| Compound | Space group | Method | Remark | B/G ratio | vl [km/s] | Transverse wave speed cT [km/s] | Average speed of sound [km/s] | Debye temperature TD [K] | κ_min [W/m-K] |
|---|---|---|---|---|---|---|---|---|---|
| orthorhombic SrCuO2 | - | r2SCAN | - | 2.09 | 5.58 | 3.01 | 3.36 | 413 | 1.1 |
| Sc4Au3Sn | No. 166 | r2SCAN | metallic, and in good metals electrons carry most of the heat | 3.33 | 3.69 | 1.71 | 1.93 | 210 | 0.53 |
| Ta4NbCr | No. 123 | r2SCAN | metallic, and in good metals electrons carry most of the heat | 3.10 | 4.43 | 2.10 | 2.37 | 274 | 0.73 |
| Sr2Pt4CuGe3 | No. 115 | r2SCAN | metallic, and in good metals electrons carry most of the heat | 5.14 | 3.68 | 1.45 | 1.64 | 182 | 0.51 |
| Ba5Sb2O2 | No. 123 | r2SCAN+rVV10 | - | 2.45 | 3.49 | 1.80 | 2.01 | 186 | 0.38 |
| Na2BeSe2 | Ibam | r2SCAN | - | 1.89 | 4.18 | 2.33 | 2.59 | 280 | 0.65 |
| IrZn3 | No. 59 | r2SCAN | metallic, and in good metals electrons carry most of the heat | 3.25 | 4.30 | 2.01 | 2.26 | 281 | 0.81 |
| CuMg4Al9Si9O36 | No. 3 | r2SCAN | - | 2.38 | 8.71 | 4.52 | 5.06 | 638 | 1.8 |
| Ni3Co3S8 | No. 166 | r2SCAN | metallic, and in good metals electrons carry most of the heat | 2.29 | 6.49 | 3.41 | 3.82 | 466 | 1.2 |
| ScCrC2 | No. 194 | r2SCAN | metallic, and in good metals electrons carry most of the heat | 1.37 | 8.81 | 5.36 | 5.92 | 808 | 2.3 |
| MgRh4Zn2In | P4/mmm | r2SCAN | metallic, and in good metals electrons carry most of the heat | 2.20 | 5.27 | 2.80 | 3.13 | 383 | 1.0 |
| La2ScTiO6 | No. 14 | r2SCAN+U | - | 2.96 | 6.40 | 3.09 | 3.47 | 440 | 1.3 |
| LaIrZn | No. 62 | r2SCAN | metallic, and in good metals electrons carry most of the heat | 3.52 | 3.65 | 1.66 | 1.87 | 202 | 0.51 |
| Ba2PdSi3 | No. 69 | r2SCAN | metallic, and in good metals electrons carry most of the heat | 1.78 | 4.66 | 2.64 | 2.93 | 296 | 0.63 |
| Cs4IrO4 | No. 12 | r2SCAN | - | 2.24 | 2.73 | 1.44 | 1.61 | 165 | 0.37 |
| Zn2Ti3O8 | No. 212 | r2SCAN | - | 2.53 | 6.86 | 3.49 | 3.91 | 519 | 1.5 |